1. SrCaCdAsP (space group Cmc21): HSE06 hybrid DFT calculated VBM–CBM gap 1.56 eV
2. ordered BeZnTe₀.₅S₁.₅ (space group Pm): DFT (PBEsol) static k value 9.0
3. TaGa₂Al₃ (space group P4̄m2): optB88-vdW volume 17.4 Å^3/atom
4. ordered Ge₀.₂₅Sn₀.₆₂₅Si₀.₁₂₅ (space group Cmm2), (001) in-plane biaxial strain of +3%, no out-of-plane cell relaxation: DFT (PBEsol) D(E) averaged from about 0.2 eV below to about 0.2 eV above E_F 0.134 states/eV per atom, elastic strain energy 18.36 meV per atom, mean in-plane stress σ_∥ (positive = tensile) 2.907 GPa